Pt3Cd in Pm-3m, (111) surface, 9.2 Å film by r2SCAN meta-GGA => mean distance to the nearest neighbour 2.783 Å, distance between the film's outermost nuclei 7.488 Å, shortest distance between two atoms 2.767 Å